Crystal  Symmetry  Case  Functional  Remark  Result
La₄Se₅Y  No. 87  -  DFT-PBEsol  without LO-TO splitting  highest Γ-point phonon frequency 194 1/cm
Fe₄Pt(110) slab  No. 87  thickness t = 13.8 Å  HISS  -  mean density of states in a window of roughly ±0.2 eV centred on E_F 0.267 states/eV per atom; spin polarization P close to the Fermi level -11.07 %; maximum local spin moment 3.418 Bohr magnetons